## C(111) surface (Fd-3m, cubic), H-terminated 10.3 Å slab
HSE06@PBE results
calculated smallest direct gap: 3.457 eV
lab value: bulk C (diamond, Fd-3m): smallest direct gap = 7.3 eV (298 K)

## GaSb-I, neutral gallium vacancy, 32-atom supercell, Ga-rich conditions
PET-OMat-S (machine-learned potential) results
formation energy: 1.87 eV

## ordered MoS1.5Se0.5 (P3m1, trigonal), substitutional chlorine on the sulfur site (site 1 of 3), 1 out of 12
DFT-LDA results
remark: doubtful: it includes the strain energy of another functional's geometry
substitution energy: 1.05 eV

## Pb3SnS4 (Cmmm, orthorhombic), neutral sulfur vacancy (next to 5 Pb and 1 Sn), 32-atom simulation cell
optB88-vdW results
calculated energy of the lowest unoccupied state relative to the highest occupied state: 0.000 eV

## TiTa2Al9 (C2/m)
DFT-LDA results
electronic DOS in a window of about ±0.4 eV centered on the Fermi energy: 0.264 states/eV per atom

## Ni2AsI(11-20) surface (P-6m2, hexagonal), d_slab = 3.7 Å
GGA-PBEsol results
remark: doubtful: it includes the strain energy of another functional's geometry
specific surface energy: 0.30 J/m2

## InAl5P2As3Sb (Cm, monoclinic)
GGA-PBE results
calculated band-gap energy: 0.88 eV

## Mg3ZnS4 (Pm-3m)
GGA-PBE results
cell parameter a: 5.195 Å

## Ni2FeMn(110) surface (Pmmm, orthorhombic), d_slab = 4.2 Å
GGA-PBE results
net magnetic moment μ: 2.09 μB per atom

## InCa2(010) surface (Pnma, orthorhombic), d_slab = 5.3 Å
r²SCAN results
calculated band-gap energy: 0.00 eV

## BiNa6SbO8 (P2, monoclinic)
GGA-PBE results
remark: doubtful
hole effective mass (harmonic mean over directions): 4.416 mₑ

## VO2, (100) thin film, approximately 11 Å thick, with Se on the outermost O sites
vdW-DF2 results
electronic DOS in a window of about ±0.2 eV centered on the Fermi energy: 0.463 states/eV per atom
spin polarization ratio near the Fermi energy: 78.07 %
largest on-site spin moment: 1.320 Bohr magnetons

## 1T-HfS2 (P-3m1, trigonal), 2D slab, layer count 5
DFT-LDA results
cleavage energy Ecl: 0.20 J/m2

## Nb2PdS6 (C2/m, monoclinic), 2D slab, layer count 2
revPBE results
work function: 5.58 eV

## tetragonal WO3 (P4/ncc), (100) surface, 7.9 Å film
PET-OMat-S (machine-learned potential) results
specific surface energy: 0.92 J/m2

## ordered Ba0.5Sr0.5(010) surface (Cmmm, orthorhombic), d_slab = 6.7 Å
revPBE+D3(BJ) results
calculated band-gap energy: 0.00 eV